DFT results

Formula, Space group, System, Theory, Remark, Hole mass (harmonic mean over directions) [m_e], experiment
Cu4TiS4, I-42m, "-4.5% biaxial strain in the (001) plane, other dimensions held", GGA-PBEsol, doubtful, 1.261, -
SnC, P63mc, "+3% biaxial strain in the (0001) plane, other dimensions held", GLLB-SC, -, 0.135, -
MgZn3Se2Te2, P3m1, -, LDA, -, 0.317, -
Cd4SSe2Te, Pm, +0.75% uniaxial strain along [010], GGA-PBE, doubtful: the gap is so narrow that the bands may be inverted, 0.145, -
SrZnSn2O6, R3, -, GGA-PBEsol, doubtful, 2.002, -
LuNbP2I2, Pm, -, LDA, -, 0.895, -
Si2GeN4, P21/m, -, r²SCAN, -, 1.121, -
Ba2ZrTiO6, P4/mmm, +0.5% uniaxial strain along [001], GGA-PBEsol, doubtful, 1.160, -
NaScTi2O6, P4/mmm, -, GGA-PBE, -, 1.166, -
Hf2TiVO8, Cm, -0.75% uniaxial strain along [001], GGA-PBEsol, doubtful, 5.971, -
Mo4S3Se4Te, P3m1, -, r2SCAN+D3(BJ), -, 1.136, -
Ga2AlAs3, P3m1, "-2.25% biaxial strain in the (0001) plane, other dimensions held", rSCAN, -, 0.188, -
CdIn2S4, Fd-3m, -, r²SCAN, -, 0.991, hole mass = 0.3 m_e
InGa2AlSb4, P1, P1 order with 67% unlike pairs, r²SCAN, doubtful: the gap is so narrow that the bands may be inverted, 0.067, -
CaCrO4, I41/amd, +1.5% biaxial strain in the (001) plane, mBJ, doubtful, 6.438, -
B5AlSb6, Cm, -, GGA-PBE, -, 0.208, -